When Mn2Co (I4/mmm) is calculated with DFT-r2SCAN, the formation energy from the elements is -0.2 eV per atom.
When Cu5FeO8 (F-43m) is calculated with r²SCAN+U, the formation energy from the elements is -0.8 eV per atom.
We ran DFT-PBEsol on SrPdSn3 (I4mm) and found that its formation energy from the elements is -0.6 eV per atom.
When Sc4SiN3 (C2/m) is calculated with DFT-HSE06, the formation energy from the elements is -1.7 eV per atom.
When Ca3PCl3 perovskite is calculated with DFT-r2SCAN, the formation energy from the elements is -2.3 eV per atom.
We ran DFT-r2SCAN on antiperovskite Sr3PN (Pm-3m) and found that its formation energy from the elements is -1.0 eV per atom.
When Dy6InS4 (Cmcm) is calculated with DFT-r2SCAN, the formation energy from the elements is -1.8 eV per atom.
We ran r²SCAN+U+rVV10 on ScV2O6 (Cm) and found that its formation energy from the elements is -2.8 eV per atom.